Computed values

wz-CoO(0001) with 5.7 bridging OH nm⁻², as a model of the native oxide on cobalt, tetrakis(dimethylamido)hafnium adsorbed on a full inhibitor layer of aniline (bound by aniline + OH* → C6H6N* + H2O; 3.6 per nm²), less one molecule per cell,, lateral cell area: 1.40 nm²; optB88-vdW//r2SCAN+rVV10 (remark: not checked against measurements; includes a rearrangement of the surface; this method nearly closes the oxide's gap); adsorption energy for molecular (undissociated) adsorption, negative if favorable -1.24 eV
indium gallium oxide (amorphous, 1 In per 5 Ga), Ga atom (bonded to 4 O; 3.66 Å from the defect) at interstitial H (charge -1; as H on metal; nearest metals Ga at 1.5 Å, Ga at 2.5 Å, In at 2.5 Å, Ga at 3.0 Å and Ga at 3.2 Å); LAK on r2SCAN geometries (remark: such values missed their lab check; a learned potential made the glass; usually not the lowest form at this charge; includes a lasting rearrangement of the glass); ⁷¹Ga C_Q -19.3 MHz
gaseous AlH⁺, doublet, cation of: aluminium monohydride; ωB97X-D3(BJ); interatomic distance d(Al-H) 1.607 Å
low-cristobalite SiO2 (101) facet terminated by single silanols at 4.9/nm², C atom (in a molecule with no bond to the surface; bonded to 3 H and C; one of 8 alike) of intact adsorbed Hf(NEt2)4, surface coverage 0.61 nm⁻²; r2SCAN+rVV10 (remark: at best metastable, as a reacted form is lower); bonded C–H distance 1.09 Å; carbon–carbon bond length 1.53 Å; vertical offset Δz from the highest non-H atom of the pre-adsorption surface 6.2 Å
the reaction (EtCp)* + O* → cyclo[C(CHCH3)CHCHCHCH]* + OH* on Mo(110); RPBE//rev-vdW-DF2; ΔE‡ from the separately adsorbed reactants 1.41 eV
amorphous Si4O5N2 network, reaction Si-O + NH3 → Si-NH2 + H-O of one molecule with one Si-O bond, at one 1.67 Å bond picked for a low transition state and for a low product, with the attacked Si bonded to 3 O and 1 N, and the leaving O to 2 Si at an angle of 91° to the bond, in the product; r2SCAN+rVV10 (remark: a learned potential made the glass; other bonds change too); net charge on the attacked Si by Bader partitioning 3.21 e; net Bader charge on the departing O -1.47 e; q_Bader(N of the molecule) -1.70 e; partial charge (Bader) on the transferred H 0.64 e
excess nitrogen atom in a-Ta2N, in one cell, at the highest saddle of the easiest endless path, with nearby atoms Ta 2.00, Ta 2.03, Ta 2.18, Ta 2.22, Ta 2.54 Å away, without zero-point energy; RPBE on rescaled r2SCAN geometries (remark: not checked against measurements; exchange with the host's own atoms wasn't searched, and may be easier; for H in metallic glasses such barriers are mostly above the measured ones; a learned potential made the glass); activation energy for permeation per atom relative to N2 gas -0.16 eV; activation energy for diffusion Qd 1.79 eV
Ti5Si3 (space group P63/mcm), Ti vacancy, site of multiplicity 4 and symmetry 3.2; r2SCAN; relaxation volume V_rel calculated with a supercell of 144 lattice sites -5.6 Å^3
a-HfO2-coated WSe2 monolayer, O atom (bonded to 3 Hf at 2.08 to 2.13 Å; 1.5 Å into the amorphous HfO2 from the interface) in a stack; r2SCAN ΔSCF on HSE06+D3(BJ) geometries (remark: atoms' shifts narrowly missed their lab check; one small model of the interface); O 1s XPS peak shift towards higher binding energy from the average position inside the amorphous HfO2 -0.14 eV
gaseous HfMe3⁻, singlet, anion of: trimethylhafnium; PBE0-D3(BJ)//ωB97X-D3(BJ); singlet-to-triplet electronic energy change 0.52 eV
otherwise H-passivated Si(001)-2×1 surface, reaction SiCl3* + H* → SiCl2* + HCl(g) (elimination from an adsorbed fragment; the group's Cl leaves with the other site's H, and its Si atom bonds to that site) at the two atoms of one dimer (Si-SiCl3 and Si-H), 2.36 nm² slab cell; r2SCAN+rVV10; bond distance of the new Si-Si bond in the product state 2.31 Å
gaseous Rh(dmae)2, name: bis(2-dimethylaminoethoxo)rhodium; binary-encounter-Bethe (BEB) theory on Hartree-Fock orbitals with an ωB97M-V threshold (remark: not checked against measurements; Hartree-Fock's electronic state may differ from DFT's); electron-impact total ionization cross section (TICS) at 8 eV 0.130 Å²; electron-impact total ionization cross section (TICS) at 10 eV 0.394 Å²; electron-impact total ionization cross section (TICS) at 12 eV 1.36 Å²; electron-impact total ionization cross section (TICS) at 15 eV 3.83 Å²; electron-impact total ionization cross section (TICS) at 20 eV 10.4 Å²; electron-impact total ionization cross section (TICS) at 30 eV 20.9 Å²
gas-phase dissociative electron attachment e⁻ + Pt(MeCp)Me2 → PtMe2 + MeCp⁻; B2GP-PLYP-D3(BJ)//ωB97X-D3(BJ) (remark: not checked against measurements); minimum energy thermochemically required for the reaction at 0 K 0.75 eV
gaseous InCl2(NMe3), name: dichloro(trimethylamine)indium; ωB97X-D3(BJ); In–Cl distance (center to ligand) 2.379 Å; interatomic distance d(In-N) 2.326 Å; angle Cl-In-Cl 114 degrees; Cl–In–N valence angle 95 degrees
gas-phase dissociative ionization e⁻ + ZnEt2(OMe2) → ZnEt(OMe2) + C2H5⁺ + 2 e⁻; PBE0-D3(BJ)//ωB97X-D3(BJ) (remark: not checked against measurements); minimum energy thermochemically required for the reaction at 0 K 10.92 eV
amorphous form of InGaZnO4, Ga atom (bonded to 4 O; 3.14 Å from the defect) at interstitial H (charge +1; as a hydroxyl; nearest metals In at 2.5 Å, In at 2.7 Å, Ga at 2.7 Å, Ga at 2.9 Å and In at 3.1 Å); r2SCAN (remark: not checked against measurements; a learned potential made the glass; without the cell's charged background, about 0.2 eV higher per unit of positive charge; with the core hole its sign may differ); initial-state gallium 1s core-electron binding energy minus its mean value in the film without defects -0.01 eV; Ga 1s binding energy shift in the initial-state approximation, relative to the same atom without the defect 0.09 eV